DFT results

* Cd5S2SeTe2 in R3m, #160: rSCAN (remark: doubtful: it includes the strain energy of another functional's geometry) ΔH_f -0.6 eV atom⁻¹
* FeNiP in Pm: PET-OMat-S (machine-learned potential) ΔH_f -0.5 eV atom⁻¹
* Pb3SnTi2O9 in P4mm: LAK (remark: doubtful: it includes the strain energy of another functional's geometry) ΔH_f -2.4 eV atom⁻¹
* GeBiIn3Te7 in P3m1, #156: DFT (LDA) ΔH_f -0.2 eV atom⁻¹
* Ag5CoSn2 in Pmm2: r2SCAN+rVV10 (remark: doubtful: it includes the strain energy of another functional's geometry) ΔH_f 0.2 eV atom⁻¹
* Ta6NbC7 in Immm: PET-OMat-S (machine-learned potential) ΔH_f -0.6 eV atom⁻¹
* LiCsTeO4 in I-4, #82: DFT (r2SCAN) ΔH_f -1.6 eV atom⁻¹
* Cd2Be2S3Se in Pmm2: PET-MAD-S 1.6+D3(BJ) (machine-learned potential) ΔH_f -0.9 eV atom⁻¹